At the r2SCAN+rVV10 level, CaIn2P2 in P63/mmc shows a mass density of 4.49 g/cm3, a decomposition energy (negative if stable) of -68 meV atom⁻¹ and a crystal binding energy relative to isolated atoms of 3.69 eV per atom.

According to r2SCAN, from the Fermi surface, SbTi3 in Pm-3n has a mean plasma frequency of 2.90 eV.

According to r2SCAN+rVV10, a (010)-oriented surface of silver tetrabromomercurate(II) in Cmmm has a γ_surf of 0.25 J/m^2.

According to DFT (r2SCAN), BeGeN2 (100) in P-4m2 has a γ_surf of 2.57 J/m^2.

According to DFT (r2SCAN), CdInLiP2 in P-4m2 has an atomic volume of 21.6 Å³/atom.

According to DFT (r2SCAN), BiMg35O36 in I4/mmm (remark: the magnetic order is undecided) has a site magnetic moment (max.) of 0.11 Bohr magnetons, a μ0M of 0.02 T and a Fermi-level spin polarization magnitude of 100 %.

According to DFT (r2SCAN), BeMgSi in F-43m has a net spin moment of 0.00 μB/atom.

According to DFT (r2SCAN), chromium(II) telluride in R-3m has a net spin moment of 2.00 μB/atom. As measured, CrTe (P63/mmc) has a saturation moment per atom of 1.25 μB (0 K).

At the r2SCAN+rVV10 level, Co2Sb3ScTi2 in Pmn21 shows a net spin moment of 0.00 μB/atom.

According to r2SCAN+U, the (11-1) surface of Rb5Cu5O8(O2)2 in C2/m has a γ_surf of 0.19 J/m^2.

At the DFT (r2SCAN) level, Ti3Mo in Fm-3m shows a formation enthalpy of -0.01 eV per atom.

According to r2SCAN+rVV10, I2LaSe4Sr2Y2 in I4mm (remark: the magnetic order is undecided) has a site magnetic moment (max.) of 0.12 Bohr magnetons, a μ0M of 0.01 T and a Fermi-level spin polarization magnitude of 21 %.

At the DFT (r2SCAN) level, As2CsIr2 in I4/mmm shows a mass density of 9.19 g/cm3, a decomposition energy (negative if stable) of -115 meV atom⁻¹, a crystal binding energy relative to isolated atoms of 4.70 eV per atom and a N(EF) of 0.25 per eV per atom.

At the DFT (r2SCAN) level, MoO8TiW in P21 shows a r2SCAN-calculated ε_inf of 6.01.

According to hybrid DFT (HSE06), MnO3Ra in P63/mmc has a computed band gap of 4.00 eV.

At the DFT (r2SCAN) level, LiZn2SnO4 in I-42m shows a net spin moment of 0.00 μB/atom.

At the hybrid DFT (HSE06) level, scheelite-type zirconium orthogermanate shows a net spin moment of 0.00 μB/atom.

According to Boltzmann equation in r2SCAN, KTa2Co2BiSb2 in P3m1 (temperature: 300) has a directionally averaged lattice thermal conductivity κL at 300 K from the r2SCAN phonon BTE of 4.37 W/m·K, a κ_lat along the lowest-conductivity axis (T = 300 K, r²SCAN) of 1.35 W/m·K, a maximum-to-minimum directional phonon thermal conductivity ratio at 300 K from the r²SCAN functional of 4.3, a mean phonon Γ/ω (r2SCAN, 300 K) of 0.8 % and a fraction of the phonon thermal conductivity carried by interband tunneling at 300 K (r2SCAN BTE) of 2.00 %.

According to DFT (r2SCAN), Mg6Pd3Sn (01-11) in P-3m1 has a γ_surf of 0.88 J/m^2.

According to DFT (r2SCAN), CaMgSi in Pnma has a mass density of 2.25 g/cm3, a decomposition energy (negative if stable) of -80 meV atom⁻¹ and a crystal binding energy relative to isolated atoms of 3.33 eV per atom.

At the r2SCAN+rVV10 level, CaCl2O2 in P-3m1 shows a formation enthalpy of -1.44 eV per atom. In experiments on CaCl2O2 (phase not stated), the formation enthalpy is -178.6 kcal/mol (298 K).

At the DFT (r2SCAN) level, LaMgN4NbZn in Cc shows a formation enthalpy of -1.02 eV per atom.

According to r2SCAN, from the Fermi surface, B2Ta2W in P4/mbm has a mean plasma frequency of 3.27 eV.

At the r2SCAN+U level, BaCo2Mn2O8 in C2/m shows a site magnetic moment (max.) of 2.66 Bohr magnetons, a μ0M of 0.00 T and an energy of the lowest non-ferromagnetic order relative to the ferromagnetic state of -2 meV per magnetic atom.